DFT results

bismuthinite (Bi2S3) (Pnma) by PBEsol => net magnetic moment 0.00 μB/atom
Hf2V3Ru (P63/mmc, No. 194) by r2SCAN => net magnetic moment 0.00 μB/atom
YbTiGe (P4/nmm, No. 129) by r2SCAN => net magnetic moment 0.43 μB/atom
Na2(OH)2·H2O (Amm2, No. 38) by r2SCAN+D3 => net magnetic moment 0.00 μB/atom
BaLuInBr6 (P-31c, No. 163) by PBE => net magnetic moment 0.00 μB/atom
Ba2RuO3I (P4/nmm, No. 129) by r2SCAN+rVV10 (remark: the magnetic order is undecided) => net magnetic moment 0.14 μB/atom
NaLiAg2Cl4 (P3m1) by r2SCAN+rVV10 => net magnetic moment 0.00 μB/atom
Na2La2HgO5 (R-3m, No. 166) by r2SCAN => net magnetic moment 0.00 μB/atom
Fe2VO5 (C2/m, No. 12) by r2SCAN+rVV10 => net magnetic moment 0.05 μB/atom
TcSe2O6 (Imm2) by r2SCAN+rVV10 => net magnetic moment 0.00 μB/atom
KOs2B2 (I4/mmm, No. 139) by r2SCAN => net magnetic moment 0.00 μB/atom
K3ZnH5 (I4/mcm, No. 140) by HSE06 => net magnetic moment 0.00 μB/atom
LiZn2InSe4 (I-4, No. 82) by r2SCAN => net magnetic moment 0.00 μB/atom
MnRu (Pm-3m) by r2SCAN => net magnetic moment 1.57 μB/atom
Sr3Co2O5Cl2 (Ccce) by r2SCAN+U+rVV10 => net magnetic moment 0.00 μB/atom
Cs2Sm4O7 (R32) by r2SCAN (remark: 4f moments left out) => net magnetic moment 0.00 μB/atom
Ca2YN2 (Pmmn, No. 59) by r2SCAN => net magnetic moment 0.00 μB/atom
Sr2NbO3N (Cmcm, No. 63) by r2SCAN+rVV10 => net magnetic moment 0.00 μB/atom
ScOI (Pmmn, No. 59) by r2SCAN+rVV10 => net magnetic moment 0.00 μB/atom
β-Al2TiO5 (Cmcm, No. 63) by r2SCAN => net magnetic moment 0.00 μB/atom
MnO (Amm2) by r2SCAN+U => net magnetic moment 0.00 μB/atom
RbLaOs2O7 (P4/mmm, No. 123) by r2SCAN => net magnetic moment 0.00 μB/atom
MgSO4·H2O (C2/c) by PBE => net magnetic moment 0.00 μB/atom
Ca2Pd6Al11 (R-3m) by r2SCAN => net magnetic moment 0.00 μB/atom
NaCr3Se5 (Cm, No. 8) by PBE => net magnetic moment 1.00 μB/atom
Hf2SbS5Br (P21/m, No. 11) by PBE => net magnetic moment 0.00 μB/atom
Co4Be11Si3 (P3m1, No. 156) by r2SCAN => net magnetic moment 0.09 μB/atom
Pd2PtAu (R-3m, No. 166) by r2SCAN => net magnetic moment 0.24 μB/atom
Li5NiO4 (Aea2, No. 41) by r2SCAN => net magnetic moment 0.00 μB/atom
beta-Lu2Si2O7 by PBE0 => net magnetic moment 0.00 μB/atom
paraelectric LiTaO3 by HSE06 => net magnetic moment 0.00 μB/atom
Sc(SO4)Cl (P4/nmm, No. 129) by r2SCAN+rVV10 => net magnetic moment 0.00 μB/atom